Crystal; Method; Remark; Result
SiH/WSi2N4 vdW heterojunction; r2SCAN+rVV10; -; "binding energy between the layers 11.13 meV/Å²; d_int 2.637 Å; interface dipole Δ 0.051 eV"
Zn(0001)/Sr-terminated SrHfO3(101) interface; r2SCAN+rVV10; this method failed a lab check: a work of adhesion's change between two substrates; "work of separation 0.94 J m⁻²; adhesion energy Wad (capped at twice the metal's surface energy) 0.94 J m⁻²; wetting angle 51 degrees"
CdZnTe2(100) [zincblende (110)] on ScPdSb(110); r2SCAN+rVV10 with HSE06 band edges; -; "barrier height for holes going from CdZnTe2 to ScPdSb -1.46 eV; barrier height for electrons going from ScPdSb to CdZnTe2 -0.33 eV"
largely disordered HfSr–Al2O3 interface, with 2 interfacial O atoms per nm²; r2SCAN with HSE06 band edges; "a learned potential made the glass; doubtful"; p-SBH 5.114 eV
MgCN2(01-12) on MoSe2(0001); r2SCAN+rVV10 with HSE06 band edges; -; "barrier height for holes going from MgCN2 to MoSe2 -0.79 eV; barrier height for electrons going from MoSe2 to MgCN2 2.84 eV"
Na2Te(110) on VFeSb(110); r2SCAN+rVV10 with HSE06 band edges; -; "barrier height for holes going from Na2Te to VFeSb -1.79 eV; barrier height for electrons going from VFeSb to Na2Te -0.51 eV"
HfN(100)/TiSi2(111) (Fddd) interface; r2SCAN+rVV10; -; "work of separation 2.00 J m⁻²; closest atomic contact across the interface 2.03 Å; contact potential difference -2.41 eV"
Hf5Te4(100)/cubic LaAlO3(110) interface; r2SCAN+rVV10; -; "closest atomic contact across the interface 2.10 Å; interface dipole Δ 0.85 eV"
amorphous La0.8Al0.2O1.5 on 4H-SiC; r2SCAN; a learned potential made the glass; "insulator density 5.614 g cm⁻³; insulator ε∞ 3.909"
TaC contact on O-terminated diamond(111); r2SCAN with HSE06 band edges; this method failed its lab check; "n-SBH 3.10 eV; p-SBH 2.20 eV"
WS2(0001) on LiI(111); r2SCAN+rVV10 with HSE06 band edges; -; "barrier height for holes going from WS2 to LiI -0.11 eV; barrier height for electrons going from LiI to WS2 -3.57 eV"
P63/mmc InSe(0001) on P3121 Te(10-10); r2SCAN+rVV10; -; "work of separation 0.23 J m⁻²; closest atomic contact across the interface 3.49 Å; interface dipole Δ 0.03 eV"